Computed values

compound & symmetry & theory & calculated E$_g$^dir − E$_g$ (TASK) [eV] \\
\hline
SiN$_2$ & Pa$\bar{3}$ & TASK & 0.57 \\
CuBS2 & I-42d & TASK & 0.00 \\